Calculated properties

CdPb2Se2Te in Imm2; rSCAN; calculated band gap: 0.36 eV
RbLiTa2O6 in R32; HSE06@PBE; calculated band gap: 4.16 eV
Mg3Al2N4 in C2/c, +3% (100) biaxial strain, out-of-plane dimension fixed; HSE06@PBE; calculated band gap: 3.44 eV
HfSnSi2O8 in I-4m2; DFT (LDA); calculated band gap: 2.84 eV
CaF2 in Fm-3m, +0.75% uniaxial strain along [110]; PBE+D3(BJ); calculated band gap: 7.22 eV; vs lab value: unstrained CaF2 (Fm-3m): band gap = 12.0 eV (approximate value)
Sr4As2O in I4/mmm; GLLB-SC; calculated band gap: 2.77 eV
In4TeSeS2, 2D sheet, ΔL/L0 = +2% along the in-plane direction orthogonal to a shortest lattice vector, other dimensions clamped; GLLB-SC; calculated band gap: 2.25 eV
Ru3Nb2N5 in R-3m, lattice fixed to that of Ti3Nb2N5; DFT-r2SCAN; calculated band gap: 0.00 eV
InAlO3 in R32; DFT-PBEsol; calculated band gap: 2.47 eV
WHfS4 in P-3m1; DFT-PBE; calculated band gap: 0.00 eV
ScAl3N4 in Pmm2; GW (G0W0 from PBEsol); calculated band gap: 3.91 eV
TiRuV4W2O20 in Pm, uniaxial [001] strain of +1.2%; DFT-r2SCAN; calculated band gap: 0.16 eV